OH-covered amorphous SiO2 (4.1 nm⁻²), etch step (*O)2Si(OH)2 + HF(g) + NH3(g) → (*O)SiF(OH)2 + *OH + NH3(g) (HF breaking the Si-O back bond, with NH3 as the proton's relay), Si site with initial Si–O bond lengths of 1.60, 1.63, 1.64 and 1.64 Å, cell area 1.45 nm² by HSE06-D3(BJ)//r²SCAN+rVV10 (remark: not checked against measurements; a better way to the gas may need less; one patch of a glass that a learned potential made; one site of one small amorphous model; the surface is metastable, as it has a lower form) -> reaction energy of the product desorption step 0.72 eV
fluorinated monoclinic HfO2(-111), with 18.3 F per nm², surface Hf atom (bonded to 4 F and 4 O; 2.2 Å below the adsorbate-free surface's top heavy atom; one of 2 alike) beside intact adsorbed TiCl4, coverage 0.76 per nm² by r²SCAN+rVV10 (remark: the surface is metastable, as it has a lower form; partly dissociated, with a bond stretched by over 18%; a bond of the surface opens) -> minimum Hf–F bond length 1.91 Å, maximum Hf–F bond length 2.24 Å, minimum Hf–O bond length 2.10 Å, maximum Hf–O bond length 2.29 Å
bare Al(111), ordered monolayer of the carboxylic acid C19H38O2 (R-COOH → RCOO* + ½ H2, R = octadecyl), 4.84 molecules per nm², 1 per cell by rev-vdW-DF2 (remark: this kind of calculation missed its lab check; such tilts were far too large) -> chain tilt angle from the surface normal 35 deg
gas-phase reaction Sn(OH)3Cl + H2O → Sn(OH)4 + HCl by CCSD(T)//ωB97X-D3(BJ) (remark: the same calculation in ωB97M-V missed its lab check on activation energies; the saddle lies below the separated products; its basis overbinds saddles with such heavy atoms, so the barrier is probably too low) -> Δ‡H at 298 K (singlet PES, referenced to separated reactants) 37.0 kJ mol⁻¹
diamond(100)-(2×1), with one H on each dimer atom, recoil ejection of CH from the surface, COM kick to CH along the outward normal, 3 C-C bonds to slab, group's C at depth 1.01 Å from topmost atom, A_cell = 1.01 nm², T = 0 K by DFT (r2SCAN) (remark: Bader's method divides the host's own bonds unreliably) -> QTAIM charge of the kicked C atom prior to the kick 0.02 e, mean partial charge from Bader analysis on the carbon attached to it before momentum transfer 0.02 e
amorphous Hf2Si2O5N2 network, one H2 molecule by transition-state theory on r²SCAN+rVV10 (remark: not checked against measurements; a learned potential made the glass; uncertain by an order of magnitude or more; a real film may be far more permeable; in some cells what the saddle joins is unconfirmed, or the barrier is only a lower bound for its path) -> common logarithm of the infinite-dilution permeability in mol m⁻¹ s⁻¹ Pa⁻¹ at T = 25 °C (median of 5 supercells) -32.4, common logarithm of the infinite-dilution permeability in mol m⁻¹ s⁻¹ Pa⁻¹ at T = 200 °C (median of 5 supercells) -25.4, common logarithm of the infinite-dilution permeability in mol m⁻¹ s⁻¹ Pa⁻¹ at T = 400 °C (median of 5 supercells) -21.9, common logarithm of the infinite-dilution permeability in mol m⁻¹ s⁻¹ Pa⁻¹ at T = 900 °C (median of 5 supercells) -18.3
polar o-ZrO2 with 12.5% of the cations replaced by Sc and 3.12% of the O sites left vacant as compensation, (001) thin film, 0% epitaxial strain, one Zr28Sc4O62 SQS supercell, lowest unconstrained path found for ferroelectric switching of 32 f.u. by HSE06 on r²SCAN+rVV10 geometries -> theoretical energy band gap (at the transition state) 5.38 eV
alpha-alumina in R-3c, Ge substituting for Al adjacent to Ca substituting for Al, charge 0, atom: Ca with 6 O at 2.07 to 2.33 Å, part of the defect by DFT (r2SCAN) -> QTAIM atomic charge of Ca in the ground state 1.50 e
fluorine loss from adsorbed SiFI3 (SiFI3* → SiI3* + F*) on the Si/Ti-terminated C54-TiSi2(131) slab with bulk axes a < b < c by optB88-vdW//rev-vdW-DF2 (remark: the same calculation in rev-vdW-DF2 missed its lab check; an adsorbate has partly split; close to its periodic image, so may depend on the cell's size; the path may rise further; it probably has a faster way to split; only an estimate, as no saddle converged) -> intrinsic activation energy of the surface step, from the adsorbed reactant 0.67 eV
bare Mo(110) surface, band of the antisymmetric C-H stretch of CH3 bonded to C (mixed with the antisymmetric C-H stretch of CH2 bonded to C and Zn; the 2nd highest in wavenumber of 3 such; one mode per cell) at the reacting site after the step ZnEt2 → ZnEt* + Et*, lateral cell size 1.1 nm² by DFT-PBEsol (remark: the product may have lower forms) -> mean internuclear distance r of the bonds taking part in the stretch 1.104 Å
Ga7AlAs8 in F-43m, interstitial C, an ordered alloy by hybrid DFT (HSE06) (remark: a lower state may be missing; this method missed its lab check) -> most positive stable charge state 1 e, lower end of the stable charge-state range -1 e
Mn on a Ni site at the Σ5 (310)[001] symmetric tilt grain boundary of CaF2-type NiSi2, Ni substitutional site, 2.7 Å off the boundary plane, 1 solute/0.92 nm² by DFT (r2SCAN) (remark: not checked against measurements) -> segregation energy relative to a substitutional site in bulk NiSi2 (negative = favorable segregation) 0.84 eV
amorphous Ga-Zn-O with Ga:Zn = 1:1, O atom (neighbours Ga at 1.83 Å (which has 4 O), Ga at 1.86 Å (4 O), Zn at 2.03 Å (4 O)), pristine, quenched model 6, 1 eV broadening, energies calibrated against the measured ZnO peak by r²SCAN with a full core hole (remark: such values missed their lab check; a learned potential made the glass) -> oxygen K-edge XAS onset (0.25 Mb cross-section threshold) 532.38 eV, centre of gravity of the oxygen K-edge X-ray absorption spectrum over 528–548 eV 538.83 eV, E_peak (O K-edge XAS, peak 1 of 4) 533.8 eV, energy of the 2nd of 4 peaks in the O K-edge XANES 536.2 eV, photon energy at the 3rd of 4 O K-edge absorption maxima 538.9 eV, X-ray absorption peak energy E_p (O K edge, 4th of 4 peaks) 547.4 eV
wurtzite ZnO in P63mc, Cu on Zn's site next to a vacancy of Zn, net spin 2 μB at charge -1 and 1 μB at charge -2, in a metastable form at charge -1 by HISS (remark: such values missed their lab check) -> lattice relaxation energy in charge state -1, starting from the relaxed structure of charge state -2 0.80 eV, S (q = -1, from the q = -2 geometry) 30, effective phonon energy at charge -1, -1/-2 configuration coordinate 22 meV, lattice relaxation energy in charge state -2, starting from the relaxed structure of charge state -1 1.06 eV, S (q = -2, from the q = -1 geometry) 33, effective phonon energy at charge -2, -1/-2 configuration coordinate 29 meV
amorphous Zn2SiO4 network, reaction Si-O + NH3 → Si-NH2 + H-O of one molecule with one Si-O bond, one reaction site chosen for a low transition state: 1.6 Å bond, attacked Si 4-fold coordinated by O, leaving O linked to 1 Si and 1 Zn at 109° from the bond by r²SCAN on r²SCAN+rVV10 geometries (remark: barely checked against measurements; a learned potential made the glass; other bonds change too; probably about 0.2 eV too low, to judge by coupled cluster on molecules; the search is unsure in glasses with a metal; leaves out any barrier to the bond's final parting; includes a lasting rearrangement of the glass) -> relative TS energy ΔE_TS (w.r.t. the gas-phase reactant and guest-free glass) 0.57 eV
slab of Si0.5Ge0.5(100) with OH and H bonded to the Si and Ge atoms of each dimer, respectively, on alternating sides of the row, etch step (*GeH)(*Si)2Si(OH) + HF(g) + HF(g) → (*GeH)(*Si)SiF(OH) + *SiH + HF(g) (HF breaking the Si-Si back bond, with a second HF as the proton's relay), central Si, starting bonds to O/Si/Si/Ge = 1.66/2.35/2.36/2.47 Å, dissociation of the 2.35 Å bond, 1.22 nm² per cell by HSE06-D3(BJ)//r²SCAN+rVV10 with a ωB97M-V cluster correction (remark: not checked against measurements; one random arrangement of the alloy) -> energy of co-adsorption of both molecules prior to reaction (exothermic negative) -1.27 eV, relative energy of the separated products (separated reactants = 0) -0.70 eV, reaction energy from separated reactants to adsorbed products -1.19 eV
α-Ga2O3 (R-3c) with Ti on 6.25% of the Ga sites (2.6×10²¹ cm⁻³), periodic array of neutral dopants, at the undoped r2SCAN lattice, site symmetry 1, no spin-orbit coupling by LAK on r²SCAN geometries (remark: not checked against measurements; another form is close in energy, and other methods may prefer it) -> host-core-aligned shift of the valence band maximum (VBM) with doping -0.042 eV, VBM spectral weight 95 %, Ti character of the VBM 0.4 %, E_v(minority spin) − E_v(majority spin) 0.006 eV, ΔE_CBM (doped minus undoped, host cores aligned) 0.215 eV, retained spectral weight at the conduction band minimum (CBM) 94 %
wurtzite GaN in P63mc, F on N's site next to interstitial H, net spin 0 μB at charge +3 and 1 μB at charge +2 by hybrid DFT (HSE06) (remark: one charge is never the lowest (negative U); the pair isn't bound at some charges; one vibration describes it poorly; such barriers missed their lab check, and real ones can be far lower) -> classical hole trapping barrier from configuration-coordinate potential energy curves, defect charge +2 before capture 0.48 eV
polar o-ZrO2 with 6.25% of the cations replaced by Ga and 1.56% of the O sites left vacant as compensation, (111) film, -1% biaxial strain, Zr30Ga2O63 SQS cell, homogeneous polarization switching with polar and spacer layers interchanged by DFT (LDA) (remark: the same calculation in r2SCAN+rVV10 missed its lab check; the polar phase is strongly distorted; real films switch at far lower fields) -> ideal coercive field from the steepest point of the switching energy profile, forward 8.5 MV/cm, theoretical intrinsic coercivity from the steepest slope of the polarization-reversal path, backward 5.3 MV/cm
the gas-phase ligand exchange WOF4 + SiCl4 → WOClF3 + SiCl3F by r²SCAN-D4//ωB97X-D3(BJ) (remark: not checked against measurements; part of the path wasn't followed, so the barrier may be higher) -> ΔH‡(298 K) from separated reactants on the singlet surface 70.9 kJ mol⁻¹
cubic Y2O3 in Ia-3, Ti on Y's site, charge +2, spin 1/2, on the Y site with 6 O at a mean 2.28 Å, about C1 symmetry, nucleus: O with 1 Ti at 1.90 Å and 3 Y at 2.40 to 2.54 Å, 2.83 Å from the atom with the most spin by PBEsol on HSE06 geometries -> ¹⁷O A_iso -5.20 MHz, electron–nuclear dipolar coupling constant T for ¹⁷O (A∥ = A_iso + 2T) -11.2 MHz, ¹⁷O nuclear quadrupole coupling e²Qq/h -1.36 MHz, Voronoi spin population of the atom 0.073 electrons
TaBr5 + SiH2I2 → TaBr4I + SiH2BrI (gas-phase ligand exchange) by ωB97X-D3(BJ) -> entropy of the singlet transition state relative to the separated reactants at 298 K and 1 bar -186.9 J/(mol K), ΔZPE‡ (singlet, relative to separated reactants) 2.5 kJ mol⁻¹
WC (tungsten carbide) in P-6m2, unsupported 0.71-nm-thick nanosheet with (0001) faces, made, 5 atomic layers thick, W-terminated top and bottom, top side covered with 6.8 ordered N adatoms per nm², current in the [11-20] direction at 300 K by PBEsol + non-self-consistent spin-orbit coupling on rescaled r²SCAN geometries (remark: not checked against measurements) -> ballistic conductance per unit width at E − E_F = -0.2 eV 7.28 G₀/nm, ballistic conductance per unit width at E − E_F = -0.1 eV 6.68 G₀/nm, ballistic conductance per unit width at E − E_F = +0.1 eV 5.00 G₀/nm, ballistic conductance per unit width at E − E_F = +0.2 eV 4.41 G₀/nm
gaseous HfCl3(OCH2CF3), name: trichloro(2,2,2-trifluoroethoxo)hafnium by G0W0@ωB97X-D3(BJ)//ωB97X-D3(BJ) (remark: not checked against measurements) -> binding energy of occupied level 19, counted from the highest, with levels of like energy grouped 25.4 eV, binding energy of occupied level 20, counted from the highest, with levels of like energy grouped 32.0 eV, binding energy of occupied level 21, counted from the highest, with levels of like energy grouped 38.6 eV, binding energy of occupied level 22, counted from the highest, with levels of like energy grouped 41.4 eV
wz-CdS (P6_3mc) with 2.78% Ga substitution on the Cd sublattice, 5.5×10²⁰ cm⁻³, periodic dopant array, charge state q = 0, cell fixed to the undoped r2SCAN+rVV10 lattice, no SOC by LAK on r²SCAN geometries (remark: not checked against measurements) -> Fermi energy E_F above the conduction-band minimum (CBM) 0.870 eV
tantalum nitride (Ta4N5) in I4/m, Sc diffusing interstitially by DFT (r2SCAN) -> scandium Bader net charge in the minimum-energy state 1.71 e, Sc magnetic moment in the lowest-energy configuration 0 Bohr magnetons, defect-induced volume change upon relaxation, lowest-energy state 7.4 Å3, shortest Sc-N distance in the lowest-energy state 2.18 Å
amorphous In-Ga-Zn-O (In:Ga:Zn = 4:1:1), In atom (bonded to 6 O; 3.90 Å from the defect) at an O vacancy (charge +2; the missing O was bonded to 2 In, 1 Ga and 1 Zn; nearest metals Zn at 2.2 Å, Ga at 2.3 Å, In at 2.5 Å, In at 2.5 Å and Ga at 3.2 Å) by DFT (r2SCAN) (remark: not checked against measurements; a learned potential made the glass; includes a lasting rearrangement of the glass; without the cell's charged background, about 0.2 eV higher per unit of positive charge; with the core hole its sign may differ) -> initial-state contribution to the In 1s binding energy shift from the average over In atoms in the defect-free film -0.32 eV, initial-state In 1s core-level shift (CLS) from the same atom's binding energy in the pristine structure -0.16 eV
reaction Ni(iPr-dad)* → Ni(CH3CH(CH2)NCHCHNCH(CH3)CH3)* + H* on Al-terminated NiAl(100), iPr-dad: 1,4-diisopropyl-1,4-diazabutadiene by RPBE//rev-vdW-DF2 (remark: this method puts whole depositions too far uphill) -> ΔE of reaction with adsorbates at infinite separation -0.48 eV
OH/NH-terminated β-Si3N4(0001) with 6.0 OH nm⁻² and 6.0 NH nm⁻², Mg atom (bonded to 10 C, and to O of the surface) of intact adsorbed MgCp2, adsorbed at an areal density of 0.67/nm² by PBEsol ΔSCF on r²SCAN+rVV10 geometries (remark: its lab check passed, but had no case like this; the surface is metastable, as it has a lower form; its calibration, in a metal, may not carry over) -> Mg 2p3/2 core-level binding energy (CLBE, from the surface's pre-adsorption vacuum level, aligned to one measured peak) 56.17 eV
V_Se with an added O in the near-interface region of amorphous Al2O3 on a WSe2 monolayer, distance to interface 1 = 1.6 Å, in 1L-WSe2 by HISS (remark: one site in one model; includes a wider rearrangement of the stack; not checked against measurements) -> binding energy E_b referenced to an isolated O atom, positive for a bound state, with the defect charge unchanged at 0 7.03 eV, binding energy E_b referenced to an isolated O atom, positive for a bound state, with the defect charge unchanged at -1 6.13 eV, binding energy (positive if bound) relative to a free O atom, Fermi level at the VBM of monolayer WSe2 7.03 eV, energy to remove the bound O as a free atom, with E_F at mid-gap in monolayer WSe2 7.03 eV
(0001)-oriented wurtzite Al0.86B0.14N between short-circuited nitrogen-terminated TiN(111) electrodes, 8 cation planes thick, ordered alloy with zigzag chains of the rarer cation, rock-salt TiN strained to fit the film, single domain, at the interface that the polarization points away from by r²SCAN+rVV10 (remark: not checked against measurements; an electrode reconstructed; an interface reacted) -> areal density of Al(film)–Ti(electrode) contacts 10.8 per nm², shortest contact distance between film Al and electrode Ti atoms 2.66 Å, average Al(film)–Ti(electrode) bond length 3.01 Å
hexagonal lanthanum oxide, Si substituting for La adjacent to Ge substituting for La, charge 0, C1 but nearly Cs symmetry, local vibrational mode: the 2nd highest of 4 found about its light atoms by DFT (r2SCAN) -> KE(defect Si)/KE(mode) 0.46, mode kinetic energy fraction on O at 1.67 Å from the defect Si atom (higher value of 2 such neighbors) 0.28, fractional contribution to the mode's kinetic energy from the smaller contributor of 2 oxygen atoms 1.67 Å from the defect's silicon 0.23, tilt of the defect Si atom's oscillation direction away from the c-axis 89 deg